Calculated properties

| Compound | Symmetry | System | Theory | Remark | Result |
|---|---|---|---|---|---|
| 2H-WS2 | #194 | N on the S site complexed with Ta on the W site, 2H polytype, at the measured lattice, charge 0, Cs symmetry, local vibrational mode: the highest of 4 | r2SCAN meta-GGA | - | KE(defect N)/KE(mode) 0.93; angle between the c axis and the displacement of the defect N atom 36 deg |
| 2H-MoS2 | P63/mmc | N on S's site next to Ti on Mo's site, 2H polytype, at the measured lattice, charge -1, Cs symmetry, local vibrational mode: the 4th highest of 5, mostly of atoms other than the defect's N, in a phonon gap | r2SCAN meta-GGA | - | fraction of the mode's kinetic energy on a Ti atom 1.96 Å from the defect's N atom 0.25; largest single-atom fractional contribution to the kinetic energy of the mode among 3 nearby sulfur atoms 0.15; modal KE fraction (nearby S, 2nd highest value of 3) 0.13; fraction of the mode's kinetic energy on a nearby S atom (3rd largest contribution among 3 such atoms) 0.13; KE(defect N)/KE(mode) 0.06 |
| wurtzite GaN | - | Be on the Ga site complexed with interstitial Be, charge +1, Cs symmetry, local vibrational mode: the 7th highest of 10, in a phonon gap | r2SCAN meta-GGA | - | fraction of the mode's kinetic energy on the defect Be atom that is farther from its nearest N 0.24; KE(N)/KE(mode) for N at 1.77 Å from defect Be (higher ratio of 2 such atoms) 0.22; fractional contribution to the mode's kinetic energy from the smaller contributor of 2 nitrogen atoms 1.77 Å from the defect's beryllium 0.21; E_kin(atom)/E_kin(mode) for the defect Be closer to its nearest N 0.09; fraction of the mode's kinetic energy on one N atom 1.68 Å from the defect Be atom 0.03; fraction of the mode's kinetic energy on a Ga atom 2.41 Å from the defect's Be atom (larger fraction of 2 such atoms) 0.03 |
| beta-Ga2O3 | - | C on the O site complexed with Si on the Ga site, charge 0, at a 3-fold site of O and a 4-fold site of Ga, C1 symmetry, local vibrational mode: the 4th highest of 4 | r2SCAN meta-GGA | may lie within the host's longitudinal optical band | KE(O)/KE(mode) for O at 1.67 Å from defect Si (higher ratio of 2 such atoms) 0.39; KE(defect Si)/KE(mode) 0.24; fractional contribution to the mode's kinetic energy from the smaller contributor of 2 oxygen atoms 1.67 Å from the defect's silicon 0.12; KE(defect C)/KE(mode) 0.09; fraction of the mode's kinetic energy on one O atom 1.69 Å from the defect Si atom 0.02 |
| 3C-GaP | - | interstitial H complexed with interstitial H, charge 0, D2d symmetry, local vibrational mode: the 2nd highest of 3, mainly a rattling of the whole H2 molecule, 2-fold degenerate | r2SCAN meta-GGA | - | E_kin(atom)/E_kin(mode) for the other of the two H atoms in the defect 0.49; proportion of the vibrational mode's kinetic energy carried by one atom of the defect's hydrogen pair 0.49 |
| 4H-SiC | P63mc | As on Si's site next to Mg on Si's site, 4H polytype, charge -1, C1 symmetry, local vibrational mode: the 3rd highest of 5, mostly of atoms other than the defect's Mg, in a phonon gap | r2SCAN meta-GGA | the structure may be metastable in r2SCAN | fraction of the mode's kinetic energy on a C atom 2.09 Å from the defect's Mg atom 0.36; fraction of the mode's kinetic energy on a C atom 2.07 Å from the defect's Mg atom 0.17; KE(defect Mg)/KE(mode) 0.02 |
| periclase (MgO) | - | O self-interstitial, charge -2, Td symmetry, local vibrational mode: the only one, 3-fold degenerate | r2SCAN meta-GGA | - | modal KE fraction (nearby O, 2nd highest value of 3) 0.04; fraction of the mode's kinetic energy on a nearby O atom (3rd largest contribution among 3 such atoms) 0.04 |
| zincblende GaAs | - | B on the Ga site complexed with Cu on the Ga site, charge -2, Cs symmetry, local vibrational mode: the 3rd highest of 3 | r2SCAN meta-GGA | - | KE(defect B)/KE(mode) 0.94; KE(As)/KE(mode) for As at 2.20 Å from defect B (higher ratio of 2 such atoms) 0.02; fractional contribution to the mode's kinetic energy from the smaller contributor of 2 arsenic atoms 2.20 Å from the defect's boron 0.02; tilt of the defect B atom's oscillation direction away from ⟨110⟩ 2 deg |
| m-ZrO2 | - | C on the O site complexed with Mg on the Zr site, charge -2, at a 3-fold site of O, C1 symmetry, local vibrational mode: the only one | r2SCAN meta-GGA | may lie within the host's longitudinal optical band | KE(defect C)/KE(mode) 0.67; fraction of the mode's kinetic energy on one O atom 1.53 Å from the defect C atom 0.19 |
| cubic Y2O3 | #206 | Si on the Y site complexed with interstitial H, charge +2, C1 symmetry, local vibrational mode: the 5th highest of 7 | r2SCAN meta-GGA | - | KE(defect Si)/KE(mode) 0.44; fractional contribution to the mode's kinetic energy from the largest contributor of 3 oxygen atoms 1.69 Å from the defect's silicon 0.20; KE(O)/KE(mode) for O at 1.69 Å from defect Si (2nd highest ratio of 3 such atoms) 0.12; proportion of the vibrational mode's kinetic energy carried by an O neighbour 1.69 Å away from the Si of the defect (3rd greatest share of 3 such neighbours) 0.10; fraction of the mode's kinetic energy on one O atom 1.68 Å from the defect Si atom 0.07; tilt of the defect Si atom's oscillation direction away from ⟨111⟩ 8 deg |
| zincblende AlAs | #216 | O on the As site complexed with Si on the Al site, charge 0, C3v symmetry, local vibrational mode: the 3rd highest of 8, 2-fold degenerate, in a phonon gap | r2SCAN meta-GGA | less sure, as it changed much with one k-point | fraction of the mode's kinetic energy on a nearby Al atom (3rd largest contribution among 3 such atoms) 0.03 |
| zircon-type HfSiO4 | - | B on the Si site complexed with an O vacancy, charge +1, Cs symmetry, local vibrational mode: the highest of 3 | r2SCAN meta-GGA | - | KE(defect B)/KE(mode) 0.69; fractional contribution to the mode's kinetic energy from the largest contributor of 3 oxygen atoms 1.39 Å from the defect's boron 0.12; KE(O)/KE(mode) for O at 1.39 Å from defect B (2nd highest ratio of 3 such atoms) 0.06; proportion of the vibrational mode's kinetic energy carried by an O neighbour 1.39 Å away from the B of the defect (3rd greatest share of 3 such neighbours) 0.06; angle between the c axis and the displacement of the defect B atom 21 deg |
| alpha-Al2O3 | #167 | C on the Al site complexed with C on the Al site, charge +4, Ci symmetry, local vibrational mode: the highest of 6, shared by the defect's C and C | r2SCAN meta-GGA | - | proportion of the vibrational mode's kinetic energy carried by one atom of the defect's carbon pair 0.39; E_kin(atom)/E_kin(mode) for the other of the two C atoms in the defect 0.34; KE(O)/KE(mode) for O at 1.26 Å from defect C (higher ratio of 2 such atoms) 0.13; fractional contribution to the mode's kinetic energy from the smaller contributor of 2 oxygen atoms 1.26 Å from the defect's carbon 0.11; vibration angle from the c-axis for one of the two defect C atoms 85 deg |
| 2H-WSe2 | - | N on the Se site complexed with N on the Se site, 2H polytype, at the measured lattice, charge 0, Cs symmetry, local vibrational mode: the 4th highest of 8, shared by the defect's N and N | r2SCAN meta-GGA | - | E_kin(atom)/E_kin(mode) for the other of the two N atoms in the defect 0.48; proportion of the vibrational mode's kinetic energy carried by one atom of the defect's nitrogen pair 0.47; fraction of the mode's kinetic energy on a W atom 2.00 Å from the defect's N atom 0.03; vibration angle from the c-axis for the other defect N atom 25 deg |
| zincblende InP | #216 | O on the P site complexed with P on the In site, charge +1, C3v symmetry, local vibrational mode: the highest of 7 found about its light atoms, 2-fold degenerate | r2SCAN meta-GGA | further local modes may be missing | KE(defect O)/KE(mode) 0.93 |
| h-BN | - | C on the B site complexed with a B vacancy, at the measured lattice, charge -2, C1 symmetry, local vibrational mode: the only one, mainly a stretch of N-C | r2SCAN meta-GGA | - | KE(defect C)/KE(mode) 0.45; fraction of the mode's kinetic energy on one N atom 1.28 Å from the defect C atom 0.36; angle between the c axis and the displacement of the defect C atom 85 deg |
| quartz-type GeO2 | - | Si on the Ge site complexed with Si on the Ge site, charge 0, C1 symmetry, local vibrational mode: the 8th highest of 16, in a phonon gap | r2SCAN meta-GGA | - | proportion of the vibrational mode's kinetic energy carried by one atom of the defect's silicon pair 0.31; KE(O)/KE(mode) for O at 1.63 Å from defect Si (higher ratio of 2 such atoms) 0.21; fractional contribution to the mode's kinetic energy from the largest contributor of 3 oxygen atoms 1.62 Å from the defect's silicon 0.10; KE(O)/KE(mode) for O at 1.62 Å from defect Si (2nd highest ratio of 3 such atoms) 0.08; E_kin(atom)/E_kin(mode) for the other of the two Si atoms in the defect 0.04; kinetic energy fraction of the mode localized on a Ge atom near the defect 0.04 |
| A-type La2O3 | - | Hf on the La site complexed with an O self-interstitial, charge -1, C3 but nearly C3v symmetry, local vibrational mode: the 4th highest of 4, mainly a stretch of Hf-O | r2SCAN meta-GGA | the structure may be metastable in r2SCAN; may lie within the host's longitudinal optical band | fractional contribution to the kinetic energy of the mode from one oxygen atom located 2.43 Å from the defect oxygen 0.22; KE(defect O)/KE(mode) 0.13; fractional contribution to the kinetic energy of the mode from one oxygen atom located 2.98 Å from the defect oxygen 0.09; largest single-atom fractional contribution to the kinetic energy of the mode among 3 nearby oxygen atoms 0.08; modal KE fraction (nearby O, 2nd highest value of 3) 0.08; fraction of the mode's kinetic energy on a nearby O atom (3rd largest contribution among 3 such atoms) 0.07 |